Calculated properties

formula, symmetry, case, theory, remark, result
KSbF6 (potassium hexafluoroantimonate(V)), No. 148, -, N12, doubtful, mh* (harmonic average over directions) 6.083 m0
RbHgCO3F, P-6m2, on the lattice of RbCdCO3F, r2SCAN+D3(BJ), doubtful, mh* (harmonic average over directions) 1.755 m0
Hg3AsCl2Br, No. 6, -, DFT-PBEsol, doubtful: the gap is so narrow that the bands may be inverted, mh* (harmonic average over directions) 0.078 m0
CuAgPO3, Pc, -, BEEF-vdW, -, mh* (harmonic average over directions) 1.976 m0
zinc-blende boron monoarsenide, -, -, WC, -, mh* (harmonic average over directions) 0.232 m0
Sn3Pb3Se2Te4, No. 8, -, rev-vdW-DF2, doubtful: the gap is so narrow that the bands may be inverted, mh* (harmonic average over directions) 0.075 m0
TiRuAl2, No. 216, -, DFT (LDA), -, mh* (harmonic average over directions) 0.608 m0
CsHI2, I4/mcm, "-1.5% uniaxial strain along [100], other dimensions held", r2SCAN+SOC, -, mh* (harmonic average over directions) 0.788 m0; E_strain 0.484 meV per atom; uniaxial tensile stress (negative in compression) -0.245 GPa
Na3PS4 (sodium tetrathiophosphate), No. 31, -, DFT-r2SCAN, doubtful, mh* (harmonic average over directions) 3.005 m0
Sr3SiN3, No. 148, -, TASK, -, mh* (harmonic average over directions) 0.847 m0
C8H8I4, No. 14, on the lattice of C8H8Br4, rVV10, -, mh* (harmonic average over directions) 0.984 m0
Ba3InO4F, I4/mcm, -, DFT-r2SCAN, doubtful, mh* (harmonic average over directions) 2.423 m0
Na2AlH5, No. 123, +3.6% biaxial strain in the (110) plane, r2SCAN+rVV10, -, mh* (harmonic average over directions) 0.930 m0; median optical transition energy 7.435 eV; E_strain 5.801 meV per atom; mean in-plane normal stress in the tension-positive convention 2.026 GPa
SrBi2O4, C2/m, -3% biaxial strain in the (100) plane, r2SCAN+D3(BJ), doubtful, mh* (harmonic average over directions) 1.334 m0
ordered Cs0.5K1.5S, No. 122, -, DFT-r2SCAN, doubtful, mh* (harmonic average over directions) 2.930 m0
As2SO2, No. 5, "+4.5% biaxial strain in the (001) plane, other dimensions held", LMBJ, -, mh* (harmonic average over directions) 1.592 m0